Simulation summary

- bare AlN(10-10) surface, ordered monolayer of the amine C4H11N (R-NH2 → RNH2*, R = butyl), 2.59 molecules per nm², 2 per cell: optB88-vdW on rev-vdW-DF2 geometries (remark: not checked against measurements; protons moved, so the layer isn't quite the equation's product) reaction energy per molecule (from the uncoated surface and the gas, negative if favourable) -3.08 eV
- bare Ta(110), ordered monolayer of the carboxylic acid C7H5F9O2 (R-COOH → RCOO* + ½ H2, R = 1H,1H,2H,2H-perfluorohexyl), 3.72 molecules per nm², 2 per cell: BEEF-vdW on rev-vdW-DF2 geometries (remark: not checked against measurements; a carboxylate has bent over, and binds through its carbon too) reaction energy per molecule (from the uncoated surface and the gas, negative if favourable) -3.50 eV
- bare NiAl(110), ordered monolayer of the carboxylic acid C11H5F17O2 (R-COOH → RCOO* + ½ H2, R = 1H,1H,2H,2H-perfluorodecyl), 2.89 molecules per nm², 1 per cell: BEEF-vdW on rev-vdW-DF2 geometries (remark: not checked against measurements) reaction energy per molecule (from the uncoated surface and the gas, negative if favourable) -2.22 eV, work function of the uncoated surface 4.91 eV
- clean Rh(111), ordered monolayer of the carboxylic acid C9H18O2 (R-COOH → RCOO* + ½ H2, R = octyl), 4.02 molecules per nm², 1 per cell: optB88-vdW on rev-vdW-DF2 geometries (remark: not checked against measurements) reaction energy per molecule (from the uncoated surface and the gas, negative if favourable) -1.81 eV
- bare tetragonal SrTiO3(001), SrO-ended, ordered monolayer of the amine C10H6F17N (R-NH2 → RNH2*, R = 1H,1H,2H,2H-perfluorodecyl), 2.2 molecules per nm², 2 per cell: rev-vdW-DF2 (remark: not checked against measurements) reaction energy per molecule (from the uncoated surface and the gas, negative if favourable) -1.37 eV, reaction energy per area (from the uncoated surface and the gas, negative if favourable) -3.0 eV/nm²
- clean Ru(10-10), ordered monolayer of the phosphonic acid C8H19O3P (R-PO(OH)2 → RPO3H* + ½ H2, R = octyl), 3.49 molecules per nm², 2 per cell: rev-vdW-DF2 (remark: not checked against measurements) reaction energy per molecule (from the uncoated surface and the gas, negative if favourable) -2.89 eV, reaction energy per area (from the uncoated surface and the gas, negative if favourable) -10.1 eV/nm², work function of the uncoated surface 5.03 eV
- bare Cu(110), ordered monolayer of the thiol C18H38S (R-SH → RS* + ½ H2, R = octadecyl), 5.58 molecules per nm², 1 per cell: r²SCAN+rVV10 on rev-vdW-DF2 geometries (remark: not checked against measurements; without the metal adatoms that real thiolates bind; a thicker slab binds a little more weakly) reaction energy per molecule (from the uncoated surface and the gas, negative if favourable) -3.10 eV
- bare rutile SnO2(110), ordered monolayer of the carboxylic acid C8H8O2 (R-COOH → RCOO* + H*, R = benzyl, H* on a surface anion), 3.11 molecules per nm², 2 per cell: r²SCAN+rVV10 on rev-vdW-DF2 geometries (remark: not checked against measurements; sensitive to the slab's thickness) reaction energy per molecule (from the uncoated surface and the gas, negative if favourable) -3.10 eV
- bare MgO(100) surface, ordered monolayer of the carboxylic acid C13H26O2 (R-COOH → RCOO* + H*, R = dodecyl, H* on a surface anion), 3.25 molecules per nm², 2 per cell: r²SCAN+rVV10 on rev-vdW-DF2 geometries (remark: not checked against measurements) reaction energy per molecule (from the uncoated surface and the gas, negative if favourable) -2.50 eV
- bare WC(0001), ending in W, ordered monolayer of the thiol C10H5F17S (R-SH → RS* + ½ H2, R = 1H,1H,2H,2H-perfluorodecyl), 2.73 molecules per nm², 1 per cell: optB88-vdW on rev-vdW-DF2 geometries (remark: not checked against measurements) reaction energy per molecule (from the uncoated surface and the gas, negative if favourable) -3.63 eV
- H-passivated diamond(111) surface, with every outermost C atom capped by one H, ordered monolayer of the alkyne C20H38 (C-H* + R-C≡CH → C-CH=CHR*, R = octadecyl), 4.56 molecules per nm², 1 per cell: BEEF-vdW on rev-vdW-DF2 geometries (remark: not checked against measurements) reaction energy per molecule (from the uncoated surface and the gas, negative if favourable) -1.95 eV
- clean wz-ZnO(10-10) surface, ordered monolayer of the amine C4H11N (R-NH2 → RNH2*, R = butyl), 3.98 molecules per nm², 2 per cell: BEEF-vdW on rev-vdW-DF2 geometries (remark: not checked against measurements) reaction energy per molecule (from the uncoated surface and the gas, negative if favourable) -1.26 eV
- bare Ag(111), ordered monolayer of the phosphonic acid C12H24F3O3P (R-PO(OH)2 → RPO3H* + ½ H2, R = 12,12,12-trifluorododecyl), 4.63 molecules per nm², 1 per cell: optB88-vdW on rev-vdW-DF2 geometries (remark: not checked against measurements) reaction energy per molecule (from the uncoated surface and the gas, negative if favourable) -2.63 eV
- bare Au(111), ordered monolayer of the phosphonic acid C2H7O3P (R-PO(OH)2 → RPO3H* + ½ H2, R = ethyl), 3.92 molecules per nm², 2 per cell: BEEF-vdW on rev-vdW-DF2 geometries (remark: not checked against measurements; without the herringbone reconstruction) reaction energy per molecule (from the uncoated surface and the gas, negative if favourable) -0.06 eV, work function of the uncoated surface 5.39 eV
- bare RuO2(110) surface, ordered monolayer of the amine C6H7N (R-NH2 → RNH2*, R = phenyl), 2.55 molecules per nm², 1 per cell: BEEF-vdW on rev-vdW-DF2 geometries (remark: not checked against measurements; r2SCAN+rVV10's magnetism here may be an artefact; without spin, though the layer may be magnetic) reaction energy per molecule (from the uncoated surface and the gas, negative if favourable) -1.73 eV
- 4H-SiC(0001), with one OH on each top Si atom, ordered monolayer of the aminosilane C15H33NSi (O-H* + R-SiMe2(NMe2) → O-SiMe2R* + HNMe2, R = undec-10-enyl), 2.04 molecules per nm², 1 per cell: rev-vdW-DF2 (remark: not checked against measurements; on the hexagonally stacked one of this polytype's two terraces; the reference surface relaxed to a lower form) reaction energy per molecule (from the uncoated surface and the gas, negative if favourable) -0.88 eV, reaction energy per area (from the uncoated surface and the gas, negative if favourable) -1.8 eV/nm²
- clean Ni(111), ordered monolayer of the thiol C11H22S (R-SH → RS* + ½ H2, R = undec-10-enyl), 5.5 molecules per nm², 2 per cell: r²SCAN+rVV10 on rev-vdW-DF2 geometries (remark: not checked against measurements) reaction energy per molecule (from the uncoated surface and the gas, negative if favourable) -2.67 eV, work function of the uncoated surface 5.02 eV
- bare TiN(100), ordered monolayer of the alkyne C20H38 (R-C≡CH → RCC* + ½ H2, R = octadecyl), 4.48 molecules per nm², 2 per cell: rev-vdW-DF2 (remark: not checked against measurements) reaction energy per molecule (from the uncoated surface and the gas, negative if favourable) -1.80 eV, reaction energy per area (from the uncoated surface and the gas, negative if favourable) -8.1 eV/nm², work function of the uncoated surface 3.19 eV
- bare β-Ga2O3(010), ordered monolayer of the amine C6H7N (R-NH2 → RNH2*, R = phenyl), 1.46 molecules per nm², 1 per cell: BEEF-vdW on rev-vdW-DF2 geometries (remark: not checked against measurements; the uncoated surface has a lower, rebuilt form) reaction energy per molecule (from the uncoated surface and the gas, negative if favourable) -1.56 eV
- rutile TiO2, clean (110) surface, ordered monolayer of the carboxylic acid C13H10O2 (R-COOH → RCOO* + H*, R = biphenyl-4-yl, H* on a surface anion), 3.49 molecules per nm², 2 per cell: BEEF-vdW on rev-vdW-DF2 geometries (remark: not checked against measurements; sensitive to the slab's thickness) reaction energy per molecule (from the uncoated surface and the gas, negative if favourable) -1.61 eV
- clean Mo(110), ordered monolayer of the thiol C6HF5S (R-SH → RS* + ½ H2, R = pentafluorophenyl), 3.58 molecules per nm², 2 per cell: BEEF-vdW on rev-vdW-DF2 geometries (remark: not checked against measurements) reaction energy per molecule (from the uncoated surface and the gas, negative if favourable) -2.49 eV, work function of the uncoated surface 4.80 eV
- bare GaN(10-10) surface, ordered monolayer of the alcohol C4H10O (R-OH → RO* + H*, R = butyl, H* on a surface anion), 3.04 molecules per nm², 1 per cell: BEEF-vdW on rev-vdW-DF2 geometries (remark: not checked against measurements) reaction energy per molecule (from the uncoated surface and the gas, negative if favourable) -2.57 eV
- bare Co(0001), ordered monolayer of the thiol C6H5F9S (R-SH → RS* + ½ H2, R = 1H,1H,2H,2H-perfluorohexyl), 3.17 molecules per nm², 1 per cell: BEEF-vdW on rev-vdW-DF2 geometries (remark: not checked against measurements) reaction energy per molecule (from the uncoated surface and the gas, negative if favourable) -1.63 eV, work function of the uncoated surface 5.14 eV
- bare RuAl(110) surface, ordered monolayer of the phosphonic acid C6H6F9O3P (R-PO(OH)2 → RPO3H* + ½ H2, R = 1H,1H,2H,2H-perfluorohexyl), 2.66 molecules per nm², 1 per cell: BEEF-vdW on rev-vdW-DF2 geometries (remark: not checked against measurements; r2SCAN+rVV10's magnetism here may be an artefact) reaction energy per molecule (from the uncoated surface and the gas, negative if favourable) -2.00 eV, work function of the uncoated surface 4.91 eV
- clean Pt(111), ordered monolayer of the phosphonic acid C7H9O3P (R-PO(OH)2 → RPO3H* + ½ H2, R = benzyl), 3.75 molecules per nm², 1 per cell: rev-vdW-DF2 (remark: not checked against measurements; includes a rearrangement of the surface) reaction energy per molecule (from the uncoated surface and the gas, negative if favourable) -1.20 eV, reaction energy per area (from the uncoated surface and the gas, negative if favourable) -4.5 eV/nm²
- Ge(100)-(2×1), with one H on each dimer atom, ordered monolayer of the alkene C13H26O (Ge-H* + R-CH=CH2 → Ge-CH2CH2R*, R = 11-hydroxyundecyl), 3.13 molecules per nm², 1 per cell: r²SCAN+rVV10 on rev-vdW-DF2 geometries (remark: not checked against measurements) reaction energy per molecule (from the uncoated surface and the gas, negative if favourable) -2.46 eV
- bare (1-102) surface of α-Al2O3, ordered monolayer of the phosphonic acid C12H27O3P (R-PO(OH)2 → RPO3H* + H*, R = dodecyl, H* on a surface anion), 2.74 molecules per nm², 2 per cell: r²SCAN+rVV10 on rev-vdW-DF2 geometries (remark: not checked against measurements; protons moved, so the layer isn't quite the equation's product) reaction energy per molecule (from the uncoated surface and the gas, negative if favourable) -5.18 eV
- bare monoclinic HfO2(001), ordered monolayer of the phosphonic acid C11H23O3P (R-PO(OH)2 → RPO3H* + H*, R = undec-10-enyl, H* on a surface anion), 2.53 molecules per nm², 2 per cell: BEEF-vdW on rev-vdW-DF2 geometries (remark: not checked against measurements; the surface may rebuild to a lower form; protons moved, so the layer isn't quite the equation's product; includes a rearrangement of the surface) reaction energy per molecule (from the uncoated surface and the gas, negative if favourable) -3.46 eV
- clean Pd(111), ordered monolayer of the thiol C12H26S (R-SH → RS* + ½ H2, R = dodecyl), 3.81 molecules per nm², 1 per cell: optB88-vdW on rev-vdW-DF2 geometries (remark: not checked against measurements; r2SCAN+rVV10's magnetism here may be an artefact) reaction energy per molecule (from the uncoated surface and the gas, negative if favourable) -2.95 eV
- bare Ti(0001), ordered monolayer of the amine C10H6F17N (R-NH2 → RNH2*, R = 1H,1H,2H,2H-perfluorodecyl), 2.69 molecules per nm², 1 per cell: BEEF-vdW on rev-vdW-DF2 geometries (remark: not checked against measurements; r2SCAN+rVV10's magnetism here may be an artefact; without spin, though the layer may be magnetic) reaction energy per molecule (from the uncoated surface and the gas, negative if favourable) -1.75 eV
- uncoated θ-TaN(0001) whose outermost layer is Ta, ordered monolayer of the amine C8H19N (R-NH2 → RNH2*, R = octyl), 5.38 molecules per nm², 2 per cell: rev-vdW-DF2 (remark: not checked against measurements; the uncoated surface has a lower, rebuilt form) reaction energy per molecule (from the uncoated surface and the gas, negative if favourable) -1.59 eV, reaction energy per area (from the uncoated surface and the gas, negative if favourable) -8.5 eV/nm²
- bare ZrN(100) surface, ordered monolayer of the amine C8H19N (R-NH2 → RNH2*, R = octyl), 3.18 molecules per nm², 1 per cell: r²SCAN+rVV10 on rev-vdW-DF2 geometries (remark: not checked against measurements) reaction energy per molecule (from the uncoated surface and the gas, negative if favourable) -1.69 eV, work function of the uncoated surface 2.28 eV